Simulation summary

BeZn3Te4 (P-43m), Sb substituting for Te, 1 in 16
functional: DFT (r2SCAN)
remark: doubtful
substitution energy: 1.68 eV

Zr2PtSi2 (P4/mbm), Cu substituting for Pt, 1 in 6
functional: BEEF-vdW
substitution energy: 1.73 eV

hexagonal PtSi3Y2 (P6/mmm), Ge-for-Si substitution, 1/12 substitution
functional: DFT (r2SCAN)
substitution energy: 0.26 eV

hexagonal InPt5 (P-62m), Fe-for-Pt substitution (next to 2 In and 10 Pt), 1/30 substitution
functional: SevenNet-0 (machine-learned potential)
substitution energy: -0.11 eV

tetragonal Co4Pt5 (I4/mmm), Au-for-Pt substitution (next to 8 Co and 4 Pt), 1/15 substitution
functional: DFT (r2SCAN)
substitution energy: 0.64 eV

monoclinic In3O2Sr7 (P2/m), Sn-for-In substitution (next to 2 In and 10 Sr), 1/6 substitution
functional: DFT (LDA)
remark: doubtful: it includes the strain energy of another functional's geometry
substitution energy: -0.66 eV

tetragonal AlAs3B2 (I-4m2), Cd-for-Al substitution, 1/9 substitution
functional: DFT (r2SCAN)
substitution energy: 1.40 eV

La2Pt3GaSi4 (C222), Lu substituting for La, 1 in 6
functional: r²SCAN+D3(BJ)-ATM
remark: doubtful: it includes the strain energy of another functional's geometry
substitution energy: 0.87 eV